First-principles data

formula; symmetry; method; result
Cu3InC; Pm-3m; PBEsol; "density of states within about 0.2 eV of the Fermi energy 0.326 states/eV per atom; Voigt–Reuss–Hill shear modulus 43.88 GPa; Young's modulus (Voigt–Reuss–Hill average) 119.5 GPa; elastic stiffness coefficient c11 252.0 GPa; elastic stiffness coefficient c12 90.01 GPa; elastic stiffness coefficient c44 28.37 GPa"
Pb2Cd2SeSTe2; Pm; HSE06; mean distance d_avg of the 6 nearest atoms from the Cd site 2.950 angstrom